Computed values

Q: What does HSE06 give for triclinic BaAu₂SnSeO₃ (space group P1, No. 1)?
A: The computed lowest direct bandgap is 1.895 eV.

Task: estimate the rev-vdW-DF2 result for triclinic C₄H₅BrClN₃ (space group P-1, No. 2).
Answer: computed lowest direct bandgap 2.369 eV

Q: What does DD-r²SCANH give for monoclinic Pb₂HgS₂Br₂ (space group C2/m, No. 12)?
A: The computed lowest direct bandgap is 3.299 eV.

Task: estimate the HSE06 result for tetragonal Sr₂SiO₄ (space group I4/mmm, No. 139).
Answer: computed lowest direct bandgap 6.261 eV

Q: What does mBJ give for monoclinic Cs₂CdSbH (space group P2₁/m, No. 11)?
A: The computed lowest direct bandgap is 2.147 eV.

Task: estimate the B3PW91 result for CsNaCd2P2 (space group P4mm).
Answer: computed lowest direct bandgap 1.366 eV

Q: What does CAM-B3LYP give for tetragonal SrCuSBr (space group P4/nmm, No. 129)?
A: The computed lowest direct bandgap is 4.916 eV.

Task: estimate the vdW-DF-cx result for Sr2NF (space group Fd-3m).
Answer: computed lowest direct bandgap 1.532 eV

Q: What does SCAN+rVV10 give for Zr2Mo3WO16 (space group P1) (-1% biaxial strain in the (001) plane)?
A: The computed lowest direct bandgap is 3.382 eV.

Task: estimate the B3PW91 result for Bi2GeO5 (space group Cmc21) (+3% biaxial strain in the (001) plane).
Answer: computed lowest direct bandgap 4.160 eV
As measured, Bi2GeO5 (orthorhombic, Cmc21) has an optical gap of 3.35 eV (powder, nanostructure, from absorption edge near 370 nm, nanosheet microflowers, UV-vis diffuse reflectance).

Task: estimate the rVV10 result for C4H7BrINS2 (space group Cc) (-4.5% uniaxial strain along [100], other dimensions held).
Answer: computed lowest direct bandgap 2.185 eV

Q: What does AM05 give for triclinic ordered Ag₂ZnSn₀.₅Si₀.₅O₄ (space group P1, No. 1) (biaxial ε_∥ = -0.8%, (100) plane)?
A: The computed lowest direct bandgap is 0.200 eV.

Q: What does LDA give for tetragonal Ga₂SiSe (space group I-42d, No. 122)?
A: The computed lowest direct bandgap is 0.795 eV.

Q: What does LC-ωPBE give for triclinic C₉H₅N (space group P-1, No. 2) (biaxial ε_∥ = +0.75%, (001) plane)?
A: The computed lowest direct bandgap is 9.166 eV.

Q: What does PBEsol give for monoclinic Sc₂Ge₂O₇ (space group C2/m, No. 12) (with the lattice vectors of Sc₂Si₂O₇)?
A: The computed lowest direct bandgap is 4.683 eV.

Q: What does GW (G0W0 from PBE) give for orthorhombic ordered Ge₀.₅Si₀.₅O₂ (space group C222₁, No. 20) (biaxial ε_∥ = +1.5%, (010) plane)?
A: The computed lowest direct bandgap is 7.467 eV.

Q: What does PBE0 give for BaMgAg2V2O8 (space group P-3) (+1.6% uniaxial strain along [0001], other dimensions held)?
A: The computed lowest direct bandgap is 5.393 eV.

Task: estimate the HSE12 result for AgBiTe (space group C2/c).
Answer: computed lowest direct bandgap 0.868 eV

Task: estimate the HSEsol result for pyrochlore La₂Sn₂O₇ (+3% [110] uniaxial strain, lateral dimensions fixed).
Answer: computed lowest direct bandgap 4.026 eV
Measurements on unstrained La2Sn2O7 (cubic, Fd-3m) find an optical gap of 3.93 eV (hydrothermal powder, 13 nm crystallites, from absorption edge, UV-vis diffuse reflectance).

Task: estimate the r2SCAN result for ZnSnCl6 (space group R-3) (+3% biaxial strain in the (0001) plane, other dimensions held).
Answer: computed lowest direct bandgap 2.269 eV

Task: estimate the B3LYP result for chalcopyrite CdSnP₂.
Answer: computed lowest direct bandgap 1.416 eV
In the lab, it shows a band gap of 1.2 eV.

Q: What does HSE06 give for monoclinic yttrium scandium oxide YScO₄ (space group Cm, No. 8) (biaxially strained by +1% in the (001) plane, cell otherwise fixed)?
A: The computed lowest direct bandgap is 5.535 eV, the energy difference ΔE with respect to the unstrained lattice is 2.457 meV/atom and the mean in-plane stress (negative in compression) is 3.851 GPa.

Q: What does HSE06 give for tetragonal ordered K₀.₅Na₀.₅TlCl₄ (space group I-4, No. 82) (uniaxial strain ∥ [100]: -3%)?
A: The computed lowest direct bandgap is 3.439 eV.

Q: What does LDA give for cubic niobium iridium silicide NbIrSi (space group F-43m, No. 216) (with the lattice vectors of NbIrGe)?
A: The computed lowest direct bandgap is 0.884 eV.